[r2SCAN+rVV10] bare NiAl(110), tricarbonyl(2,3-dimethylbutadiene)ruthenium adsorbed, 0.92 nm² cell (remark: the adsorbed molecule has a nearly broken bond): dipole moment change per cell upon adsorption (positive end outward = positive) = 0.68 e Å, ΔΦ = -1.33 eV, zero-point energy correction to the adsorption energy = -0.01 eV, harmonic adsorption entropy at 250 °C and 1 bar = -230 J/(mol K)
[r2SCAN+rVV10] bare TiN(100), H2 adsorbed on a full inhibitor layer of 1,3-dimethylimidazol-2-ylidene (bound by IMe → C5H7N2* + ½ H2; 3.4 per nm²), 1.78 nm² cell: dipole moment change per cell upon adsorption (positive end outward = positive) = -0.01 e Å, ΔΦ = 0.01 eV, zero-point energy correction to the adsorption energy = 0.05 eV, harmonic adsorption entropy at 250 °C and 1 bar = -75 J/(mol K)
[r2SCAN+rVV10] amorphous SiO2 with 4.1×10¹⁴ OH/cm², hydridodimethylaluminium adsorbed, 1.45 nm² cell (remark: one patch of a glass that a learned potential made; the slab has a lower form): dipole moment change per cell upon adsorption (positive end outward = positive) = -0.17 e Å, zero-point energy correction to the adsorption energy = 0.07 eV, harmonic adsorption entropy at 250 °C and 1 bar = -190 J/(mol K)
[r2SCAN+rVV10] monoclinic HfO2(001) after amination to coverages of 3.8 nm⁻² bridging NH2 and 3.8 nm⁻² bridging OH, MoO2Cl2 adsorbed, 1.06 nm² cell (remark: the slab has a lower form): dipole moment change per cell upon adsorption (positive end outward = positive) = -0.71 e Å, zero-point energy correction to the adsorption energy = 0.04 eV, harmonic adsorption entropy at 250 °C and 1 bar = -191 J/(mol K)